AgCuScY (space group P4mm, #99) by DFT (r2SCAN) → D(EF) 0.61 per eV per atom